Calculated properties

HSE06 gives a neutral missing Ru atom (v_Ru) in Al₂CuPt₂Ru (P-4m2, tetragonal) (24-atom cell, chemical potentials of the pure elements) (remark: doubtful: it includes the strain energy of another functional's geometry) a formation energy E_f of 0.03 eV. SOGGA predicts that a neutral Te-on-In antisite (6-fold site) in In2Sb2SeTe5 (Cm) (30-atom cell, from the pure elements) (remark: doubtful: it includes the strain energy of another functional's geometry) has a formation energy E_f of 0.84 eV. PET-OMat-S (machine-learned potential) gives a neutral Co-on-Sn antisite (6-fold site) in CoAg2CuSn4 (P2/m) (32-atom cell, from the pure elements) a formation energy E_f of 1.85 eV. r2SCAN gives neutral interstitial Cu (Cuᵢ) in MnAg₂GeS₄ (I-4, tetragonal) (32-atom cell, chemical potentials of the pure elements) a formation energy E_f of 1.53 eV.